Simulation summary

formula	symmetry	system	theory	remark	isotropic hyperfine interaction with the ²⁹Si nucleus [MHz]	b(²⁹Si) (A∥ = a + 2b) [MHz]
IGZO (InGaZnO4)	P2/m, no. 10	F(i)-Si(Ga) complex, Ga and Zn ordered in rows, charge +1, spin 1/2, about C1 symmetry, nucleus: Si with 4 O at 1.64 to 1.68 Å, part of the defect, 4.23 Å from the atom with the most spin	r2SCAN on HSE06 geometries	a lower, rearranged state exists; the isotropic part lacks core polarization	0.33	-0.14
alpha-quartz SiO2	P3221	As on Si's site next to interstitial F, charge -1, spin 1/2, about C1 symmetry, nucleus: Si with 4 O at 1.59 to 1.63 Å, 3.04 Å from the atom with the most spin	PBEsol on HSE06 geometries	this charge is never the stable one; the isotropic part lacks core polarization	6.87	0.65